DFT results

compound & space group & method & result \\
\hline
ordered In0.75Ga0.25As0.25Sb0.75 & R3m, no. 160 & MACE-MPA-0 (machine-learned potential) & C44 17.13 GPa; ν (Hill average) 0.309; estimated Vickers hardness (empirical correlation) 2.953 GPa; vL (polycrystal) 3.627 km/s; transverse acoustic velocity vT in polycrystalline form 1.906 km/s; θD from the mean sound velocity 197.9 K \\
CoAl2 & Fm-3m, no. 225 & PBEsol & C44 48.75 GPa; ν (Hill average) 0.316; vL (polycrystal) 6.770 km/s; transverse acoustic velocity vT in polycrystalline form 3.514 km/s; θD from the mean sound velocity 478.3 K \\